Simulation summary

| crystal | space group | method | result |
|---|---|---|---|
| AlTaO4 | C2/m, no. 12 | r2SCAN for the defects, against the other code's G0W0 band edges | p-type doping limit above G0W0's valence-band top 2.46 eV; n-type doping limit below G0W0's conduction-band bottom 0.55 eV |
| scheelite-type SrWO4 | - | r2SCAN for the defects, against the other code's G0W0 band edges | p-type doping limit above G0W0's valence-band top 1.82 eV; n-type doping limit below G0W0's conduction-band bottom 1.00 eV |
| Ba2OTe | P4/nmm, no. 129 | r2SCAN for the defects, against the other code's G0W0 band edges | p-type doping limit above G0W0's valence-band top 0.93 eV; n-type doping limit below G0W0's conduction-band bottom -0.87 eV |
| Al2Te2Se | Imm2 | r2SCAN+rVV10 for the defects, against the other code's G0W0 band edges | p-type doping limit above G0W0's valence-band top 0.85 eV |